DFT results

Compound, Symmetry, Method, Unscreened Drude plasma energy [eV], Minimum Drude plasma frequency over polarization directions [eV], Q_LSP (−ε′/ε″) at 633 nm, Solar absorptivity of the opaque material [%], T_lum (film thickness 10 nm) [%], Hyperbolic spectral bandwidth Δ(ħω) [eV]
Pd3Pt2Zn2, C2/m, r2SCAN, 4.43, 3.87, 0.42, 33, 23, 0.00